Simulation summary

Formula  Symmetry  System  Method  E(ε) − E(0) [meV per atom]  Uniaxial stress (+ tensile, − compressive) [GPa]
diantimony triselenide  Pnma  uniaxially strained by -4.5% along [001]  PET-OMat-S+D3(BJ) (machine-learned potential)  7.761  -2.076